Simulation summary

With r²SCAN, we obtain for the (112̄1)[11̄00] symmetric tilt grain boundary of hcp Os a nearest-neighbor Os-Os distance (shortest) of 2.58 angstrom.